PBE predicts that HfZrO4 (Pban) has a formation energy of -3.47 eV per atom.